Computed values

| Crystal | Space group | Case | Method | Remark | Result | experiment |
|---|---|---|---|---|---|---|
| (11-20) wurtzite cadmium sulfide surface | P63mc | 8.2 Å film | HSE06@PBE | - | calculated smallest direct gap 2.802 eV | bulk CdS (P63mc): band gap = 2.42 eV (bulk) |
| Ba2SnTiO6 | P4/mmm | - | SevenNet-l3i5 (machine-learned potential) | - | volume 14 Å³/atom | - |
| (100) GaAlAs2 surface | Pmn21 | 4.0 Å film | SCAN | - | electron affinity 3.7 eV | - |
| YNbPd | I4mm | - | PET-OMat-S (machine-learned potential) | - | elastic constant C44 43.84 GPa; Poisson's ratio (Hill average) 0.327; longitudinal speed of sound in a polycrystal 4.351 km/s; transverse speed of sound in a polycrystal 2.206 km/s; elastic Debye temperature 267.3 K | - |
| L12 ScPt3 | Pm-3m | Zr substituting for Sc, 1 in 8 | DFT (PBE) | - | substitution energy -0.2 eV | - |
| (10-10) NiAs-type chromium antimonide surface | P63/mmc | 3.5 Å film | DFT (PBE) | - | density of states within about 0.2 eV of the Fermi level 0.977 states/eV per atom; largest spin moment on one atom 3.093 μB | - |
| sellaite (magnesium fluoride) | - | (110) slab, 16.4 Å film | DFT (PBE) | - | ionization potential 8.8 eV | - |
| InGaAl2Se6 | R3 | - | DFT (LDA) | - | transverse speed of sound in a polycrystal 2.309 km/s; elastic Debye temperature 277.3 K | - |
| (100) marcasite-type osmium diantimonide surface | - | 6.0 Å film | DFT (LDA) | - | surface energy 2.3 J/m2 | - |
| HfTaC2 | R-3m | (10-10) surface, 5.6 Å film | PET-OMAD-S (machine-learned potential) | - | surface energy 3.9 J/m2 | - |
| (001) WPt surface | Pmma | 5.0 Å film | SevenNet-l3i5 (machine-learned potential) | - | surface energy 1.5 J/m2 | - |
| Mg2CdHgTe4 | Pm | neutral missing Mg atom (site 2 of 2), 32-atom cell, from the pure elements | PET-OMat-S (machine-learned potential) | - | formation energy 3.3 eV | - |
| CaTaO3 | R-3m | - | DFT (PBEsol) | - | density of states within about 0.4 eV of the Fermi level 0.231 states/eV per atom | - |
| SrTiO3 (strontium titanate) | P4/mmm | Ta incorporated on the Ti sublattice, under -0.75% of biaxial strain in the (001) plane, 1 in 8 | optB88-vdW | doubtful: it includes the strain energy of another functional's geometry | substitution energy 0.8 eV | - |
| (11-20) TaCo2Cu surface | P3m1 | 4.0 Å film | DFT (PBEsol) | - | surface energy 2.2 J/m2 | - |
| Mg2CdC3N6 | C2/m | - | DFT (PBEsol) | - | bulk modulus 101 GPa | - |